HSE06 on r2SCAN geometries gives an In atom (bonded to 6 O; 3.38 Å from the defect) at an O vacancy holding two H (charge 0; as two H on metals; the missing O was bonded to 1 In and 2 Ga; nearest metals Ga at 1.6 Å, In at 2.2 Å, Ga at 2.5 Å, Zn at 2.9 Å and Ga at 3.6 Å) in InGaZnO₄ (amorphous, low density, 5.53 g/cm³) (remark: such values missed their lab check, which had only other elements; a learned potential made the glass) a quadrupole coupling constant C_Q of ¹¹⁵In of -155 MHz.
LAK on r2SCAN geometries gives an In atom (bonded to 4 O and 1 H; to 5 O without the defect; 1.80 Å from the defect) at an O vacancy holding two H (charge 0; as two H on metals; the missing O was bonded to 3 In and 1 Zn; nearest metals In at 2.1 Å, Zn at 2.3 Å, In at 2.5 Å, In at 2.6 Å and Zn at 3.4 Å) in In-Ga-Zn oxide (amorphous, 1:1:2 metal atomic ratio) (remark: such values missed their lab check, which had only other elements; a learned potential made the glass; includes a lasting rearrangement of the glass) a quadrupole coupling constant C_Q of ¹¹⁵In of -199 MHz.
LAK on r2SCAN geometries predicts that an In atom (bonded to 5 O at 2.05 to 2.31 Å) in In-Ga-Zn oxide (amorphous, 4:1:1 metal atomic ratio) (defect-free, melt-quenched sample 1) (remark: such values missed their lab check, which had only other elements; a learned potential made the glass) has a quadrupole coupling constant C_Q of ¹¹⁵In of 227 MHz.
HSE06 on r2SCAN geometries predicts that an In atom (bonded to 5 O; 3.03 Å from the defect) at an O vacancy (charge 0; the missing O was bonded to 4 In; nearest metals In at 1.8 Å, In at 2.2 Å, In at 2.9 Å, In at 3.0 Å and In at 3.1 Å) in In₂O₃ in the amorphous phase (remark: such values missed their lab check, which had only other elements; a learned potential made the glass; it may ionize in a larger cell; includes a lasting rearrangement of the glass; the sign means little, as η is near 1) has a quadrupole coupling constant C_Q of ¹¹⁵In of -357 MHz.
LAK on r2SCAN geometries gives an In atom (bonded to 5 O at 2.06 to 2.23 Å) in In-Ga-Zn oxide (amorphous, 3:1:2 metal atomic ratio) (defect-free, melt-quenched sample 3) (remark: such values missed their lab check, which had only other elements; a learned potential made the glass) a quadrupole coupling constant C_Q of ¹¹⁵In of 190 MHz.
HSE06 on r2SCAN geometries gives an In atom (bonded to 5 O; 3.82 Å from the defect) (the higher in coupling of 2 such) at interstitial H (charge -1; as H on metal; nearest metals Zn at 1.7 Å, Zn at 1.7 Å, In at 2.7 Å, In at 3.2 Å and Zn at 3.4 Å) in amorphous In-Ga-Zn oxide (In:Ga:Zn = 2:1:2) (remark: such values missed their lab check, which had only other elements; a learned potential made the glass; usually not the lowest form at this charge) a quadrupole coupling constant C_Q of ¹¹⁵In of 163 MHz.
r2SCAN meta-GGA gives an In atom (bonded to 6 O; to 5 O without the defect; 3.38 Å from the defect) at interstitial H (charge -1; as H on metal; nearest metals In at 1.7 Å, In at 1.9 Å, In at 2.7 Å, In at 2.8 Å and In at 3.4 Å) in amorphous ternary oxide containing indium and zinc in a mole ratio of 1 to 1 (remark: such values missed their lab check, which had only other elements; a learned potential made the glass; usually not the lowest form at this charge) a quadrupole coupling constant C_Q of ¹¹⁵In of 306 MHz and a quadrupolar asymmetry parameter ηQ of 0.63.
LAK on r2SCAN geometries gives an In atom (bonded to 5 O at 2.14 to 2.18 Å) in amorphous In-Ga oxide (In:Ga = 3:1) (defect-free, quenched sample 1) (remark: such values missed their lab check, which had only other elements; a learned potential made the glass) a quadrupole coupling constant C_Q of ¹¹⁵In of 224 MHz.
LAK on r2SCAN geometries gives an In atom (bonded to 5 O; 3.62 Å from the defect) at interstitial H (charge +1; as a hydroxyl; nearest metals Zn at 2.5 Å, In at 2.6 Å, Ga at 2.6 Å, In at 3.3 Å and Ga at 3.4 Å) in In-Ga-Zn oxide (amorphous, 4:2:3 metal atomic ratio) (remark: such values missed their lab check, which had only other elements; a learned potential made the glass; includes a lasting rearrangement of the glass) a quadrupole coupling constant C_Q of ¹¹⁵In of 177 MHz.
HSE06 on r2SCAN geometries predicts that an In atom (bonded to 5 O at 2.07 to 2.21 Å) in In-Ga-Zn oxide (amorphous, 10:1:1 metal atomic ratio) (defect-free, melt-quenched sample 2) (remark: such values missed their lab check, which had only other elements; a learned potential made the glass) has a quadrupole coupling constant C_Q of ¹¹⁵In of 372 MHz.
LAK on r2SCAN geometries gives an In atom (bonded to 5 O; 3.90 Å from the defect) at an O vacancy holding one H (charge +1; as H on metal; the missing O was bonded to 2 In and 1 Zn; nearest metals In at 2.1 Å, In at 2.1 Å, Zn at 2.2 Å, In at 3.2 Å and Zn at 3.2 Å) in amorphous In-Ga-Zn oxide (In:Ga:Zn = 5:1:3) (remark: such values missed their lab check, which had only other elements; a learned potential made the glass) a quadrupole coupling constant C_Q of ¹¹⁵In of 174 MHz.
r2SCAN meta-GGA gives an In atom (bonded to 6 O; 3.68 Å from the defect) at interstitial H (charge -1; as a hydroxyl; nearest metals In at 2.4 Å, In at 2.5 Å, In at 2.9 Å, Ga at 2.9 Å and Ga at 3.3 Å) in In-Ga-Zn oxide (amorphous, 3:1:1 metal atomic ratio) (remark: such values missed their lab check, which had only other elements; a learned potential made the glass; metals trap two of the electrons, and in HSE06 such forms are almost never as stable as charge +1) a quadrupole coupling constant C_Q of ¹¹⁵In of -382 MHz and a quadrupolar asymmetry parameter ηQ of 0.81.
LAK on r2SCAN geometries predicts that an In atom (bonded to 6 O; 3.28 Å from the defect) at an O vacancy (charge 0; the missing O was bonded to 3 In; nearest metals In at 1.7 Å, In at 1.8 Å, In at 2.8 Å, In at 3.3 Å and In at 3.7 Å) in amorphous ternary oxide containing indium and zinc in a mole ratio of 2 to 1 (remark: such values missed their lab check, which had only other elements; a learned potential made the glass) has a quadrupole coupling constant C_Q of ¹¹⁵In of -201 MHz.
r2SCAN meta-GGA gives an In atom (bonded to 6 O; 3.57 Å from the defect) at interstitial H (charge -1; as H on metal; nearest metals Ga at 1.6 Å, Zn at 2.0 Å, Zn at 2.1 Å, Zn at 3.2 Å and Zn at 3.3 Å) in amorphous In-Ga-Zn oxide (In:Ga:Zn = 1:3:6) (remark: such values missed their lab check, which had only other elements; a learned potential made the glass; usually not the lowest form at this charge) a quadrupole coupling constant C_Q of ¹¹⁵In of 324 MHz and a quadrupolar asymmetry parameter ηQ of 0.08.
HSE06 on r2SCAN geometries predicts that an In atom (bonded to 5 O; 3.62 Å from the defect) at an O vacancy (charge +2; the missing O was bonded to 1 In and 2 Zn; nearest metals In at 2.4 Å, Zn at 2.4 Å, Zn at 2.7 Å, In at 3.6 Å and In at 3.7 Å) in amorphous ternary oxide containing indium and zinc in a mole ratio of 5 to 1 (remark: such values missed their lab check, which had only other elements; a learned potential made the glass) has a quadrupole coupling constant C_Q of ¹¹⁵In of -64 MHz.
HSE06 on r2SCAN geometries predicts that an In atom (bonded to 5 O; 2.74 Å from the defect) at interstitial H (charge +1; as a hydroxyl; nearest metals In at 2.6 Å, Ga at 2.6 Å, In at 2.7 Å, Ga at 2.8 Å and In at 2.8 Å) in In-Ga-Zn oxide (amorphous, 2:1:1 metal atomic ratio) (remark: such values missed their lab check, which had only other elements; a learned potential made the glass; the sign means little, as η is near 1) has a quadrupole coupling constant C_Q of ¹¹⁵In of -239 MHz.